Simulation summary

With RPBE, we obtain for a single Mo adatom on Cu(111) with Au in a quarter of its top layer (remark: not checked against measurements; the added element's arrangement is assumed) an exchange diffusion barrier with a surface atom of 0.806 eV.